Simulation summary

We ran r2SCAN meta-GGA on Y$_{2}$CaO$_{4}$ (space group Fd$\bar{3}$m, cubic) and found that its cell volume per atom is 15.8 Å^3/atom.